| Compound | Symmetry | Theory | Elastic shear modulus [GPa] | Elastic modulus [GPa] |
|---|---|---|---|---|
| rhombohedral ScInO$_3$ | #148 | DFT-r2SCAN | 77 | 204 |
| CsRbPa2Te6 | Fm-3m | DFT-r2SCAN | 20 | 51 |
| tetragonal Zr$_3$Nb$_2$Ge$_3$ | #100 | DFT-r2SCAN | 92 | 228 |
| orthorhombic FeWCl$_6$ | #51 | r²SCAN+U+rVV10 | 7 | 18 |